- Cd$_2$SiO$_4$ (space group No. 55): GGA-PBE lowest optical phonon at the zone centre (negative if imaginary) 80.17 cm⁻¹
- NbW$_3$Se$_8$ (space group No. 187): GFN1-xTB (tight binding) volume 19 Å³ per atom
- MgPtO$_2$ (space group No. 166), +3% uniaxial strain along [11-20]: SevenNet-0 (machine-learned potential) volume 12 Å³ per atom
- CuBiSeCl$_2$ (space group No. 63), +0.8% biaxial strain in the (001) plane: PET-MAD-S 1.6+D3(BJ) (machine-learned potential) energy relative to the unstrained cell 0.447 meV/atom, mean in-plane stress, positive in tension 0.398 GPa